Task: estimate the DFT-HSE06 result for the (11-20) surface of Hg2Zn2SeTe3 (P3m1) (8.7 Å film) (remark: doubtful: it includes the strain energy of another functional's geometry).
Answer: surface energy 0.1 J m-2